When gadolinium tantalum germanide (GdTa$_{2}$Ge) [Cmcm, no. 63] is calculated with r2SCAN meta-GGA, the energy of formation is -0.48 eV/atom.

We ran HSE06 with spin-orbit coupling on K2LiYBi2 [P-4m2] and found that its excess of the least direct gap over the band gap by HSE06 with spin-orbit coupling is 0.12 eV and its narrowing of HSE06's band gap by spin-orbit coupling is 0.34 eV.

When TiOI [Pmmn, no. 59] is calculated with r2SCAN+U+rVV10, the volume is 21.6 Å³/atom.

We ran r2SCAN meta-GGA on BaHSeI [C2/m] and found that its theoretical band gap is 3.78 eV.